Calculated properties

| Crystal | Space group | Case | Functional | Result |
|---|---|---|---|---|
| Nb14VSn | P4/mmm, No. 123 | Mo atom occupying a Nb lattice site (site 3 of 5), on 1 of 28 sublattice sites | DFT (PBEsol) | substitutional energy -0.1 eV |
| MnNi2Zn | I4/mmm | (100) surface, 7.5 Å film | DFT (PBEsol) | calculated energy gap 0.0 eV |